DFT results

When As-for-Si substitution at the fluorite CoSi$_{2}$ Σ3 (112)[1$\bar{1}$0] STGB (one solute atom per 1.04 nm²) is calculated with RPBE (remark: not checked against measurements), the segregation energy at the most stable site, relative to a substitutional site in bulk CoSi$_{2}$ (negative = favorable segregation) is -0.22 eV.